Ag₃AsSe₄ (P4̄3m, no. 215) | PET-MAD-S 1.6 (machine-learned potential) | frequency of the lowest Γ-point optical mode (negative values denote imaginary frequencies): 21.39 1/cm
Cs₂TlAs (Amm2, no. 38) | PBEsol | frequency of the lowest Γ-point optical mode (negative values denote imaginary frequencies): 32.07 1/cm
CaLaIr₃Rh (R3̄m, no. 166) | PET-MAD-S 1.6 (machine-learned potential) | frequency of the lowest Γ-point optical mode (negative values denote imaginary frequencies): 51.42 1/cm
Ta₅Cd₂C₃ (R3̄m, no. 166) | PET-OMAD-S (machine-learned potential) | frequency of the lowest Γ-point optical mode (negative values denote imaginary frequencies): 36.38 1/cm
Ag₂CdSTe (P3m1, no. 156) | r²SCAN | frequency of the lowest Γ-point optical mode (negative values denote imaginary frequencies): 30.78 1/cm
Li₅MnPt₆ (Immm, no. 71) | SevenNet-0 (machine-learned potential) (remark: not the ground state) | frequency of the lowest Γ-point optical mode (negative values denote imaginary frequencies): 57.75 1/cm
Ru₃Te₂ (R32, no. 155) | PET-OMat-S (machine-learned potential) | frequency of the lowest Γ-point optical mode (negative values denote imaginary frequencies): 18.34 1/cm
InGa₅AsSb₅ (P3m1, no. 156) | SevenNet-l3i5 (machine-learned potential) | frequency of the lowest Γ-point optical mode (negative values denote imaginary frequencies): 23.78 1/cm